formula & symmetry & system & functional & remark & result \\
\hline
zinc-blende gallium monoarsenide & No. 216 & pair made of arsenic-site sulfur and a hydrogen interstitial defect (S(As)–Hᵢ), charge 0, atom: Ga with 1 H at 1.61 Å and 3 As at 2.42 Å, 1.6 Å from the defect & r²SCAN & - & Bader charge of Ga (ground state) 0.73 e; change in the Bader charge of Ga (from the perfect crystal) 0.06 e \\
clean GaN(101̄0) surface & - & surface Ga atom (bonded to H and 3 N; 0.1 Å below the adsorbate-free surface's top heavy atom) beside reacted B2H6 (rearranged), areal coverage of 1.01 per square nanometer & r2SCAN on r2SCAN+rVV10 geometries & other products may be lower & Bader charge of Ga (ground state) 1.59 e; Bader charge of Ga (with the core hole, counting its charge) 1.89 e \\